DFT results

compound, symmetry, case, method, result
cubic Cr₂Ta, "Fd3̄m, No. 227", -, rSCAN, density of states N(E) averaged over approximately E_F ± 0.4 eV 0.953 states/eV per atom
Fe2CrCSn, P4/mmm, -, PBEsol, density of states N(E) averaged over approximately E_F ± 0.4 eV 0.920 states/eV per atom; electron spin polarization in an energy window around E_F -18.16 %; max. atomic spin moment m_s 1.061 μB
Nb₂Hf₃C₃N₂, -, "(110)-oriented film, about 9 Å thick (on the ordered crystal's own axes), with Ge for the outermost C", PBEsol, density of states N(E) averaged over approximately E_F ± 0.2 eV 0.398 states/eV per atom
orthorhombic Ga₂MgCa₅, "Fmmm, No. 69", "neutral missing magnesium atom, 32-atom cell, from the pure elements", r2SCAN, formation energy E_f 0.46 eV